gaseous La(NCO)3, name: tris(isocyanato)lanthanum
functional: ωB97X-D3(BJ)
center-to-ligand La-N separation: 2.310 Å
smallest angle between two La–N bonds at the same La atom: 117 deg
∠(N–La–N)_max: 118 deg

gaseous La(NH2)(OEt)2⁺, doublet, cation of: amidodiethoxolanthanum
functional: ωB97X-D3(BJ)
distance between the lanthanum and nitrogen atoms: 2.676 Å
center-to-ligand La-O separation: 2.105 Å
N–La–O valence angle: 96 deg
∠O–La–O: 111 deg